DFT results

crystal & symmetry & case & lab value & theory & remark & result \\
\hline
indium nitride & - & (10$\bar{1}$0)-oriented film, roughly 12 Å in thickness, outermost In sites occupied by B & - & DFT-LDA & - & EA 5.7 eV \\
rutile CrO2 & P42/mnm & - & - & DFT (PBEsol) & - & density of states N(E) averaged over approximately E$_F$ ± 0.2 eV 0.258 states/eV per atom; degree of spin polarisation around E$_F$ 100 %; maximum site-projected spin moment 1.717 μ_B \\
BaSrCoNiO$_5$ & Pmmm & - & - & DFT (PBEsol) & doubtful: it includes the strain energy of another functional's geometry & formation energy -1.8 eV atom⁻¹ \\
CoNiCu & P3m1 & (11$\bar{2}$0)-oriented surface, 6.2 Å thick film & - & PET-OMat-S (machine-learned potential) & - & γ$_{surf}$ 2.2 J m-2 \\
boron nitride & Fmm2 & 2D sheet, 3-layer & BN (hexagonal, P63/mmc): band gap 5.9 eV (monolayer, 298 K, approximate value) & HSE06@PBE & - & calculated energy band gap 5.1 eV \\
coesite (silica) & - & Al$_{Si}$ (site 1 of 2), 1 of 8 replaced & - & r2SCAN meta-GGA & - & substitutional energy 2.5 eV \\
Cs2BrI & P4/mmm & (110) surface, 15.5 Å film & - & PBE+SOC & - & calculated direct band gap 3.413 eV \\
TaWSe4 & P-6m2 & neutral W vacancy, 24-atom cell & - & optB88-vdW & - & density of states N(E) averaged over approximately E$_F$ ± 0.4 eV 0.668 states/eV per atom \\
PtSeTe & P$\bar{3}$m1 & (11$\bar{2}$0)-oriented surface, 7.8 Å thick film & - & DFT (PBE) & - & workfunction 4.9 eV \\
3C-silicon carbide & - & (110)-oriented surface, H-terminated 4.6 Å slab & - & PBE+D3(BJ) & - & valence band maximum below the vacuum level 5.2 eV \\
CoNiSi$_4$ & P4/mmm & (101)-oriented surface, 12.4 Å thick film & - & PET-OMat-S (machine-learned potential) & - & γ$_{surf}$ 1.3 J m-2 \\
CaMg$_2$P$_2$O$_8$ & R3m & - & - & DFT (PBEsol) & doubtful: the cell and its end members may not have kept one structure & enthalpy of mixing ΔH$_{mix}$ from the R$\bar{3}$m end members Ca$_3$P$_2$O$_8$ and Mg$_3$P$_2$O$_8$ 44.05 meV per atom \\
KPd$_2$O$_3$ & R$\bar{3}$m & neutral V$_{K}$, 24-atom cell, chemical potentials of the pure elements & - & DFT (PBEsol) & - & defect formation energy 2.7 eV \\
BAlSb$_2$ & R3m & Ge$_{B}$, 1 of 7 replaced & - & DFT (PBE) & - & substitutional energy -1.0 eV \\
TaNbWC$_3$ & I4mm & neutral Ta$_{Nb}$, 30-atom cell, chemical potentials of the pure elements & - & r2SCAN meta-GGA & doubtful: it includes the strain energy of another functional's geometry & defect formation energy -0.1 eV \\
Zr$_3$MoN$_4$ & P$\bar{6}$m2 & - & - & DFT (PBE) & - & density of states N(E) averaged over approximately E$_F$ ± 0.4 eV 0.537 states/eV per atom \\
RuWO5 & Amm2 & (010) surface, 9.8 Å film & - & CHGNet 0.3.0 (machine-learned potential) & - & γ$_{surf}$ 0.5 J m-2 \\
matlockite-type PbFBr & - & 2D sheet, thickness 1 layer & - & vdW-DF & - & valence band maximum below the vacuum level 7.5 eV \\
W$_2$S$_3$Se & Pmn2$_1$ & 2D sheet, 2-layer & - & DFT-LDA & - & calculated energy band gap 1.2 eV \\
indium & R$\bar{3}$m & - & - & DFT (PBEsol) & - & density of states N(E) averaged over approximately E$_F$ ± 0.4 eV 0.422 states/eV per atom \\
LiNbO3-type lithium tantalate & - & (11$\bar{2}$0)-oriented surface, 10.3 Å thick film & - & DFT (PBEsol) & - & valence band maximum below the vacuum level 6.8 eV \\
BiRuO3 & R3c & Cd substituting for Bi, 1 in 6 & - & SevenNet-l3i5 (machine-learned potential) & - & substitutional energy 0.0 eV \\
CuNi$_3$Sn$_2$ & Immm & (001)-oriented surface, 19.1 Å thick film & - & DFT (PBE) & - & mean distance to the closest neighbouring atom 2.543 Å; film thickness (nucleus to nucleus) 16.89 Å; minimum interatomic distance 2.463 Å \\
LiSn$_2$As$_2$ & - & (11$\bar{2}$0)-oriented film, around 8 Å in thickness & - & DFT (PBE) & - & workfunction 4.0 eV \\
Co$_2$Al & P$\bar{3}$m1 & - & - & DFT (PBEsol) & - & density of states N(E) averaged over approximately E$_F$ ± 0.4 eV 0.989 states/eV per atom; degree of spin polarisation around E$_F$ -49.80 %; maximum site-projected spin moment 1.696 μ_B \\
InGaO3 & R-3 & - & InGaO3 (β-Ga2O3 type, C2/m): band gap 3.3 eV (approximate) & HSE06@PBE & - & calculated energy band gap 3.4 eV \\
magnesium metavanadate & C2/m & (110)-oriented surface, 12.7 Å thick film & - & DFT-LDA & - & γ$_{surf}$ 0.9 J m-2 \\
face-centered cubic actinium & - & Cs$_{Ac}$, 3.7% Cs-doped & - & r2SCAN meta-GGA & doubtful & density of states N(E) averaged over approximately E$_F$ ± 0.4 eV 1.573 states/eV per atom \\
LaNi$_2$P$_2$ & I4/mmm & Zn$_{Ni}$, 1 of 10 replaced & - & revPBE & - & density of states N(E) averaged over approximately E$_F$ ± 0.4 eV 0.593 states/eV per atom \\
InGaAlP$_3$ & Imm2 & (010)-oriented surface, 5.9 Å thick film & - & BLYP+D3 & - & EA 4.4 eV \\
CsCl & - & (001) film, about 14 Å thick, with Tl for the outermost Cs & - & HSE06 hybrid DFT & - & EA 2.3 eV \\
HfTaC2 & R-3m & Cl substituting for C, 12.5% Cl & - & PW91 & - & density of states N(E) averaged over approximately E$_F$ ± 0.4 eV 0.211 states/eV per atom \\